crystal, symmetry, case, method, remark, energy of formation [eV]
InGaSSe, C2/m, "neutral O interstitial, 24-atom cell, from the pure elements", LDA, doubtful: it includes the strain energy of another functional's geometry, -1.79
Ag2Te2Se, "P-1, No. 2", "neutral tellurium monovacancy (V_Te) (3-fold site), 30-atom cell, from the pure elements", r²SCAN, doubtful: it includes the strain energy of another functional's geometry, 0.40
Ga2AlPAs2, C2, "neutral Ga interstitial, 48-atom cell, from the pure elements", PBEsol+D3, doubtful: it includes the strain energy of another functional's geometry, 2.76
La3AlO, Pm-3m, "neutral Al-on-La antisite, 40-atom cell, from the pure elements", HSE06, doubtful: it includes the strain energy of another functional's geometry, 1.93
Al4InP2As3, "I-4m2, No. 119", "neutral antisite phosphorus on the aluminum sublattice (P_Al) (site 2 of 2), 30-atom cell, from the pure elements", SevenNet-l3i5 (machine-learned potential), -, 2.08
Cu5PdBaP2, "P4/mmm, No. 123", "neutral phosphorus monovacancy (V_P), 36-atom cell, from the pure elements", PBEsol, -, 1.99
ZnPdCoSc, "F-43m, No. 216", "neutral scandium monovacancy (V_Sc), 32-atom cell, from the pure elements", r²SCAN, -, 3.19
Al4CoRh2, "P4/mmm, No. 123", "neutral argon at an interstitial site (Ar_i), 28-atom cell, from the pure elements", AM05, doubtful: it includes the strain energy of another functional's geometry, 4.99
RhCsSe2, "P-3m1, No. 164", "neutral rhodium interstitial (Rh_i), 36-atom cell, from the pure elements", vdW-DF-cx, doubtful: it includes the strain energy of another functional's geometry, 2.62
Al6GaAs7, "I-4m2, No. 119", "neutral hydrogen at an interstitial site (H_i), 28-atom cell, from the pure elements", r2SCAN+rVV10, doubtful: it includes the strain energy of another functional's geometry, 1.94
Ta2NbV3N6, P-6, "neutral Nb-on-Ta antisite (site 1 of 2), 36-atom cell, from the pure elements", PET-MAD-S 1.6 (machine-learned potential), -, 0.19
CrRbCl3, "P-1, No. 2", "neutral chromium monovacancy (V_Cr) (4-fold site), 30-atom cell, from the pure elements", GAM, not the ground state; doubtful: it includes the strain energy of another functional's geometry, 0.90
NiCu5Al2, P4/mmm, "neutral Ni-on-Cu antisite (next to 4 Al, 6 Cu and 2 Ni), 32-atom cell, from the pure elements", r²SCAN, -, -0.22
Cu2RhBa, "R3m, No. 160", "neutral barium monovacancy (V_Ba), 32-atom cell, from the pure elements", r²SCAN, -, 2.97
Ti2Hf3Sb3, "P63/mcm, No. 193", "neutral antisite antimony on the titanium sublattice (Sb_Ti), 32-atom cell, from the pure elements", r2SCAN+SOC, doubtful: it includes the strain energy of another functional's geometry, 3.60
AlAuCa, "P31m, No. 157", "neutral antisite gold on the calcium sublattice (Au_Ca), 27-atom cell, from the pure elements", r²SCAN, -, 1.41
GaZn2Nb, "P4/mmm, No. 123", "neutral antisite niobium on the gallium sublattice (Nb_Ga), 32-atom cell, from the pure elements", PBEsol, -, 1.75
Nb4GeC2Sb, "P-6m2, No. 187", "neutral carbon monovacancy (V_C), 32-atom cell, from the pure elements", r²SCAN, -, 2.16
Sn2BaCs2Te4, "C2/m, No. 12", "neutral barium interstitial (Ba_i), 27-atom cell, from the pure elements", r2SCAN+D3(BJ)-ATM, -, -0.58
Ni6Co3Fe2Mn, "P2/m, No. 10", "neutral antisite iron on the cobalt sublattice (Fe_Co) (next to 4 Co, 2 Fe, 2 Mn and 4 Ni), 24-atom cell, from the pure elements", PBEsol, -, 0.21
InGa3P2As2, R3m, "neutral As interstitial, 48-atom cell, from the pure elements", PBEsol, -, 2.75
Ti3W, Cmcm, "neutral Ti vacancy (14-fold site), 32-atom cell, W-rich", BEEF-vdW, doubtful: it includes the strain energy of another functional's geometry, 2.02
AgIn2Sn2, I4mm, "neutral In-on-Ag antisite, 25-atom cell, from the pure elements", r²SCAN, -, 0.17
ZnCd3SSe3, "Pm, No. 6", "neutral antisite sulfur on the selenium sublattice (S_Se) (site 3 of 3), 32-atom cell, from the pure elements", PBEsol, -, -0.22